Calculated properties

- In2GaAs3, (11-20) slab, ~11 Å thick ({110} of the parent cubic lattice), outermost As replaced by P: DFT-PBE CBM depth below vacuum 4.32 eV
- HfZr3Se8 (No. 164), free-standing 2D crystal, 3-layer stack: PBE0@PBE calculated E_g (direct) 1.739 eV
- TiTaAlC(11-20) surface (No. 164), slab thickness = 6.2 Å: DFT-PBE DOS within ~0.2 eV of E_F 0.608 states/eV per atom
- ZrCo6Ge6 (No. 191): DFT (LDA) lattice constant a 4.949 Å, cell length c 7.610 Å, ρ 9.061 g/cc, mean nearest-neighbour (NN) spacing 2.404 Å, mean interatomic distance between germanium and its 6 nearest neighbouring atoms 2.435 Å [experimental value: a = 5.061, c = 7.808 Å (single crystal, X-ray diffraction), density 8.45 g/cm³]
- MgZn2Cd3O6 (No. 8): DFT-HSE06 calculated E_g 1.78 eV
- AlB2N3 (No. 44), C_N defect (4-fold site), sublattice concentration 1/15: PBE0@PBE (remark: doubtful) calculated largest gap near E_F 2.514 eV
- YVAl6(100) surface (No. 107), slab thickness = 10.0 Å: DFT-PBEsol γ_surf 1.41 J/m^2
- Ga2AlN3 (P3m1), Si substituting for Ga (site 2 of 2), 1 in 8: DFT-PBEsol (remark: doubtful: it includes the strain energy of another functional's geometry) substitutional energy 0.25 eV